First-principles data

crystal & system & functional & remark & Ru 3d5/2 XPS peak position on a Fermi-referenced binding-energy scale calibrated with one measured line [eV] & Ru 3d5/2 CLS relative to the substrate component [eV] \\
\hline
bare Ru(0001) & surface Ru atom (bonded to 9 Ru, and to O and Ru of the adsorbate; 0.1 Å above the adsorbate-free surface's top heavy atom) beside the adsorbed product of the step RuO4 → RuO3* + O*, coverage 0.99 per nm² & PBEsol ΔSCF on r²SCAN+rVV10 geometries & its lab check passed, but had no case like this; the product may have lower forms & 280.14 & 0.15 \\